Calculated properties

SrMg2AsBi in P3m1 (on the lattice of CaMg2AsBi) was studied in r2SCAN, where its mean nearest-neighbour distance equals 2.799 Å and its mean distance d_avg of the 12 nearest atoms from the Sr site equals 3.526 Å.
CdGeN2 in I-42d (+1.6% biaxial strain in the (001) plane, other dimensions held) was studied in r2SCAN, where its mean nearest-neighbour distance equals 1.988 Å, its d_min(N–first shell) equals 1.882 Å and its longest center-to-vertex distance in the N coordination polyhedron equals 1.882 Å.
Within r2SCAN, tetragonal Pd2 Pt1 Ti1 in P4/mmm (on the lattice of HfPtPd2) is found to have a mean nearest-neighbour distance of 2.807 Å and a mean distance d_avg of the 12 nearest atoms from the Ti site of 2.821 Å.
Within r2SCAN, 15R-ZnS in R3m (+3.6% uniaxial strain along [11-20], other dimensions held) is found to have a mean nearest-neighbour distance of 2.354 Å, a d_min(S–first shell) of 2.352 Å and a longest center-to-vertex distance in the S coordination polyhedron of 2.372 Å.
Within r2SCAN+rVV10, trigonal Hf1 Se10 Ti4 in P-3m1 (on the lattice of HfZr4Se10) is found to have a mean nearest-neighbour distance of 2.624 Å and a mean distance d_avg of the 6 nearest atoms from the Ti site of 2.610 Å.
Within r2SCAN, tetragonal Mn1 O6 Se1 Sr2 in I4/m (on the lattice of Sr2MnTeO6) is found to have a mean nearest-neighbour distance of 2.134 Å and a mean distance d_avg of the 6 nearest atoms from the Se site of 2.047 Å.
Within r2SCAN, Hf2TiN2 in R-3m (+2.25% shear strain between [0001] and [1-100]) is found to have a mean nearest-neighbour distance of 2.190 Å, a d_min(Ti–first shell) of 2.168 Å and a longest center-to-vertex distance in the Ti coordination polyhedron of 2.195 Å.
Within r2SCAN, trigonal Ge8 Si1 Sn3 in P3m1 (+2.25% shear strain between [11-20] and [0001]) is found to have a mean nearest-neighbour distance of 2.496 Å, a d_min(Sn–first shell) of 2.582 Å and a longest center-to-vertex distance in the Sn coordination polyhedron of 2.662 Å.
Within PBEsol, Cd2SiO4 in I-42d (on the lattice of Zn2SiO4) is found to have a mean nearest-neighbour distance of 1.745 Å and a mean distance d_avg of the 4 nearest atoms from the Cd site of 2.089 Å.
Within r2SCAN, trigonal Ag1 In1 Ni2 Sb1 in P3m1 (on the lattice of CoNi2InSb) is found to have a mean nearest-neighbour distance of 2.512 Å and a mean distance d_avg of the 11 nearest atoms from the Ag site of 2.760 Å.
Within r2SCAN, tetragonal Cu1 Sc2 Zr2 in I4/mmm (on the lattice of Sc2Zr2Ag) is found to have a mean nearest-neighbour distance of 2.986 Å and a mean distance d_avg of the 12 nearest atoms from the Cu site of 2.960 Å.
hexagonal Al3 Ca3 Ga2 Zn1 in P-62m (on the lattice of Ca3ZnAl3Sn2) was studied in r2SCAN, where its mean nearest-neighbour distance equals 2.922 Å and its mean distance d_avg of the 9 nearest atoms from the Ga site equals 3.046 Å.
trigonal Al4 As1 In2 P5 in P3m1 (on the lattice of In2Al4P5Sb) was studied in r2SCAN, where its mean nearest-neighbour distance equals 2.441 Å and its mean distance d_avg of the 4 nearest atoms from the As site equals 2.533 Å.
Within r2SCAN, cubic Au4 Mg3 Zr1 in Im-3m (on the lattice of Mg3ZrIr4) is found to have a mean nearest-neighbour distance of 2.719 Å and a mean distance d_avg of the 8 nearest atoms from the Au site of 2.719 Å.
Within r2SCAN+rVV10, monoclinic C2 N2 Ni1 S1 Se1 in Cm (+3% uniaxial strain along [010], other dimensions held) is found to have a mean nearest-neighbour distance of 1.432 Å, a d_min(N–first shell) of 1.162 Å and a longest center-to-vertex distance in the N coordination polyhedron of 1.166 Å.
Within r2SCAN, tetragonal O4 Si1 Sr2 in I4/mmm (on the lattice of Ca2SiO4) is found to have a mean nearest-neighbour distance of 1.933 Å and a mean distance d_avg of the 9 nearest atoms from the Sr site of 2.482 Å.